{"compound": "Ti5Mn7", "space_group": "P-3m1", "method": "PBEsol+DMFT at 600 K with a fixed double counting, paramagnetic", "energy gap from paramagnetic DMFT [eV]": 0.0, "m*/m_band (DMFT)": 1.80, "DMFT electronic specific heat coefficient per formula unit [mJ/(mol K²)]": 85.1, "max. local √⟨m_z²⟩ (DMFT) [Bohr magnetons]": 2.27, "DMFT persistent local moment [Bohr magnetons]": 0.86}
{"compound": "Ni3Ga", "space_group": "Pm-3m", "system": "(221) surface", "method": "DFT (r2SCAN)", "surface energy [J m-2]": 2.07}
{"compound": "dinickel germanide", "space_group": "Pnma", "method": "r²SCAN+DMFT at 600 K with a fixed double counting", "minimum of the magnetic-ion character at the VBM and at the CBM (DMFT, 0 if gapless or if the gap is set by a wide band) [%]": 0.00}
{"compound": "In1 O4 Ru1", "space_group": "P2/c", "method": "DFT (r2SCAN)", "incompressibility [GPa]": 188}